## TmCoGa₅ (space group No. 123)
DFT-r2SCAN results
ΔEf: -0.45 eV per atom

## Rb₃Ag₂NpBr₉ (space group No. 164)
DFT-HSE06 results
theoretical electronic band gap: 1.34 eV